According to PBEsol, MoN2 (space group P63/mmc) (uniaxial [1-100] strain of +0.8%) has a strain-induced change in total energy of 0.756 meV per atom and a σ_uniaxial (tensile > 0) of 3.678 GPa. At the r2SCAN level, ordered Sn0.5Ge0.5S2 (space group I-4) (+4.5% (100) biaxial strain, out-of-plane dimension fixed) shows a strain-induced change in total energy of 16.52 meV per atom and a mean in-plane stress σ∥ (positive = tensile) of 2.020 GPa. According to PET-MAD-S 1.6+D3(BJ) (machine-learned potential), ordered AlP0.25As0.75 (space group P-4m2) (+1% equibiaxial strain in (001)) has a strain-induced change in total energy of 1.481 meV per atom and a mean in-plane stress σ∥ (positive = tensile) of 1.068 GPa. According to PET-OMat-S (machine-learned potential), ScHf4Ti (space group Amm2) (-2.4% biaxial strain in the (100) plane) has a strain-induced change in total energy of 17.01 meV per atom and a mean in-plane stress σ∥ (positive = tensile) of -5.364 GPa. According to revTPSS, zircon-type BiVO4 (uniaxial [001] strain of +4.5%) has a strain-induced change in total energy of 17.16 meV per atom and a σ_uniaxial (tensile > 0) of 8.106 GPa. According to LDA, Sc2Se3 (space group Immm) (+1% uniaxial strain along [010], other dimensions held) has a strain-induced change in total energy of 1.224 meV per atom and a σ_uniaxial (tensile > 0) of 1.673 GPa. At the MS1 level, Y2CS (space group R3m) (-0.75% equibiaxial strain in (11-20)) shows a strain-induced change in total energy of 1.713 meV per atom and a mean in-plane stress σ∥ (positive = tensile) of -1.802 GPa. According to r2SCAN, tetragonal PbTiO3 (space group P4mm) (+1.5% shear strain between [001] and [100]) has a strain-induced change in total energy of 0.479 meV per atom and a shear stress component of 0.774 GPa. At the vdW-DF3-opt2 level, AlBNP (space group P3m1) (+0.75% equibiaxial strain in (0001)) shows a strain-induced change in total energy of 1.683 meV per atom and a mean in-plane stress σ∥ (positive = tensile) of 3.141 GPa. According to PBEsol, ordered In0.75Ga0.25P0.5Sb0.5 (space group C2) (+2% equibiaxial strain in (100)) has a strain-induced change in total energy of 5.110 meV per atom and a mean in-plane stress σ∥ (positive = tensile) of 1.416 GPa. According to r2SCAN, CsRb2MgBr5 (space group Immm) (-1.5% equibiaxial strain in (100)) has a strain-induced change in total energy of 2.040 meV per atom and a mean in-plane stress σ∥ (positive = tensile) of -0.608 GPa. According to r2SCAN, Ba2MgF6 (space group I4/mmm) (-0.75% equibiaxial strain in (001)) has a strain-induced change in total energy of 0.656 meV per atom and a mean in-plane stress σ∥ (positive = tensile) of -0.961 GPa. According to PBEsol, Ga3AlP2Sb2 (space group R3m) (-2.4% uniaxial strain along [11-20]) has a strain-induced change in total energy of 3.901 meV per atom and a σ_uniaxial (tensile > 0) of -2.208 GPa. At the PET-OMat-S+D3(BJ) (machine-learned potential) level, Li2ClI (space group I-42d) (+3% biaxial strain in the (001) plane) shows a strain-induced change in total energy of 2.122 meV per atom and a mean in-plane stress σ∥ (positive = tensile) of 0.417 GPa. According to PET-MAD-S 1.6 (machine-learned potential), TlSe-type In0.5Ga0.5Te (-2% equibiaxial strain in (110)) has a strain-induced change in total energy of 3.577 meV per atom and a mean in-plane stress σ∥ (positive = tensile) of -0.979 GPa. According to PBEsol, WZ InP (-2.4% equibiaxial strain in (11-20)) has a strain-induced change in total energy of 11.71 meV per atom and a mean in-plane stress σ∥ (positive = tensile) of -2.971 GPa. At the PET-OMAD-S+D3(BJ) (machine-learned potential) level, Na3InI2Cl4 (space group P-1) (+1% equibiaxial strain in (001)) shows a strain-induced change in total energy of 0.446 meV per atom and a mean in-plane stress σ∥ (positive = tensile) of 0.282 GPa. According to r2SCAN, KNbO3 (space group Amm2) (-1.2% biaxial strain in the (001) plane) has a strain-induced change in total energy of 4.114 meV per atom and a mean in-plane stress σ∥ (positive = tensile) of -4.278 GPa. At the LDA level, ZnS (space group P3m1) (-1.5% equibiaxial strain in (10-10)) shows a strain-induced change in total energy of 3.997 meV per atom and a mean in-plane stress σ∥ (positive = tensile) of -2.307 GPa. At the PBEsol level, zinc-blende SiGe (space group F-43m) (+0.5% biaxial strain in the (111) plane) shows a strain-induced change in total energy of 0.635 meV per atom and a mean in-plane stress σ∥ (positive = tensile) of 0.957 GPa. According to r2SCAN, ordered SrSe0.8Te0.2 (space group Immm) (+3.6% strain along the [001] axis, no transverse cell relaxation) has a strain-induced change in total energy of 9.513 meV per atom and a σ_uniaxial (tensile > 0) of 2.539 GPa. According to LDA, ordered In0.25Al0.75P0.75Sb0.25 (space group Pmm2) (+3% (001) biaxial strain, out-of-plane dimension fixed) has a strain-induced change in total energy of 20.60 meV per atom and a mean in-plane stress σ∥ (positive = tensile) of 4.472 GPa. According to r2SCAN, tetragonal SrHfO3 (space group I4/mcm) (+3% biaxial strain in the (001) plane, other dimensions held) has a strain-induced change in total energy of 26.31 meV per atom and a mean in-plane stress σ∥ (positive = tensile) of 9.632 GPa. At the PBEsol level, InGa5As6 (space group P31m) (+3% uniaxial strain along [11-20], other dimensions held) shows a strain-induced change in total energy of 7.677 meV per atom and a σ_uniaxial (tensile > 0) of 3.365 GPa.